Computed values

- Mo growth on Mo(110) by thermal ALD, half-cycle A: MoO2Br2, half-cycle B: N2H4, doses: 10 Pa for 2 s then 100 Pa for 10 s, with 5 s purges: a mean-field microkinetic model on RPBE//rev-vdW-DF2 (worse than guessing on published processes) (remark: this model missed its lab check; saturation is unsure, as dense layers rebuild the surface; no growth of Mo; that may be false, as this functional puts deposition too far uphill) net Mo loading per cycle at T = 200 °C 0.00 atoms/nm², net Mo loading per cycle at T = 300 °C 0.00 atoms/nm², net Mo loading per cycle at T = 400 °C 0.00 atoms/nm²
- thermal ALD of MoSi2 on Si-terminated tetragonal MoSi2(112) from MoO2Br2, then SiH3CH3, doses: 10 Pa for 2 s then 100 Pa for 10 s, with 5 s purges: a mean-field microkinetic model on rev-vdW-DF2 (worse than guessing on published processes) (remark: this model missed its lab check; some by-products' volatility is assumed; saturation is unsure, as dense layers rebuild the surface; no growth of MoSi2, with solid SiO2 favoured; that may be false, as this functional puts deposition too far uphill; not yet steady) net Mo loading per cycle at T = 400 °C 0.00 atoms/nm², net Si loading per cycle at T = 400 °C 0.031 atoms/nm²
- thermal ALD of Mo3Si on Si-terminated Mo3Si(110) from Mo(C6H6)2, then SiCl4, then H2, doses: 10 Pa for 2 s then 100 Pa for 10 s then 100 Pa for 10 s, with 5 s purges: a mean-field microkinetic model on optB88-vdW//rev-vdW-DF2 (worse than guessing on published processes) (remark: this model missed its lab check; the model has no sink for the precursor's carbon, so any that stays limits growth; some by-products' volatility is assumed; self-limited growth, off the film's composition, with solid C favoured) net Mo loading per cycle at T = 300 °C 0.74 atoms/nm², net Si loading per cycle at T = 300 °C 1.1 atoms/nm²